DFT results

r2SCAN predicts that a tetragonal W<sub>2</sub>Mo(1 0 1) slab [#139] (11.9 Å thick film) has an average distance from each atom to its closest neighbor of 2.658 Å, a height difference between the highest and lowest nuclei in the film of 10.56 Å and a minimum interatomic distance of 2.585 Å. r2SCAN predicts that a tetragonal NiAuSn<sub>4</sub>(1 0 1) slab [#123] (3.7 Å thick film) has an average distance from each atom to its closest neighbor of 2.671 Å, a height difference between the highest and lowest nuclei in the film of 1.911 Å and a minimum interatomic distance of 2.594 Å.